A (11$\bar{2}$0) slab of Li$_{2}$NbO$_{6}$Ta (R$\bar{3}$) (7.8-Å-thick slab) was studied in HSE06@PBE, where its computed band gap E$_{g}$ equals 4.60 eV.
Within HSE06+D3(BJ)-ATM, Al$_{3}$InMg$_{2}$O$_{8}$ (Cm) is found to have a computed band gap E$_{g}$ of 4.51 eV.
A (0 0 1) slab of C$_{5}$Ta$_{3}$V$_{2}$ (Immm) (23.0-Å-thick slab) was studied in PBEsol, where its computed band gap E$_{g}$ equals 0.00 eV.
Within HSE06@PBE, the (010) surface of Ge2N2O (Cmc21) (11.7 Å film) is found to have a computed band gap E$_{g}$ of 2.87 eV.